Simulation summary

Q: What does PBE give for monoclinic Fe₂Co₂Pd₃Ni (P2/m) ((001) in-plane biaxial strain of -1.6%)?
A: The a is 4.513 Å, the b-axis length is 2.602 Å, the unit-cell edge length c is 8.791 Å, the theoretical density is 9.906 g/cm^3, the mean distance to the closest neighbouring atom is 2.566 Å and the shortest Co–neighbor distance in the first coordination shell is 2.539 Å.

Task: estimate the mBJ result for HfZrTi2O8 (C222) (-1.5% uniaxial strain along [010]) (remark: doubtful).
Answer: average electron effective mass 1.09 m_0

Task: estimate the HSE06@PBE result for trigonal In₂AlP₂As (P3m1).
Answer: calculated bandgap 1.3 eV

Q: What does SevenNet-l3i5 (machine-learned potential) give for monoclinic W₃MoGeSi₇ (Cm)?
A: The bulk modulus B0 is 213 GPa.

Q: What does PBE give for monoclinic Hf₂NbGeO₈ (C2/m)?
A: The calculated bandgap is 0.0 eV.

Q: What does PBEsol give for trigonal TlIn₂P₃ (P3m1) ([11̄00] axis strained uniaxially by +3%)?
A: The wavenumber of the lowest-lying optical phonon at the Brillouin zone centre (negative if imaginary) is 37.09 cm-1.

Q: What does MACE-MPA-0+D3(BJ) (machine-learned potential) give for BaSnTi2O6 (I4mm) (remark: doubtful: it relaxed to a cell whose proportions differ from the given one's by over 8%)?
A: The bulk modulus B0 is 52 GPa.

Q: What does PBE0 give for tetragonal sulfur diiodide (P4₂/mnm)?
A: The calculated bandgap is 2.4 eV.

Q: What does PW91 give for delta-tungsten mononitride (P6̄m2)?
A: The density of states within about 0.2 eV of the Fermi energy is 0.510 states/eV per atom and the average Fermi velocity is 7.117 10⁵ m/s.

Task: estimate the PET-OMat-S (machine-learned potential) result for tetragonal GaAl₂N₃ (I4̄m2).
Answer: bulk modulus B0 183 GPa

Task: estimate the PBE result for orthorhombic AgCuO (Cmme) ([001] axis strained uniaxially by +3.6%).
Answer: a 6.009 Å, b-axis length 7.372 Å, unit-cell edge length c 4.296 Å, theoretical density 6.542 g/cm^3, mean distance to the closest neighbouring atom 1.936 Å and shortest Cu–neighbor distance in the first coordination shell 1.830 Å

Task: estimate the vdW-DF-cx result for tetragonal strontium lanthanum gallate (I4mm) ((110) in-plane biaxial strain of +1.5%) (remark: doubtful).
Answer: hole effective mass (harmonic mean over directions) 1.484 m_0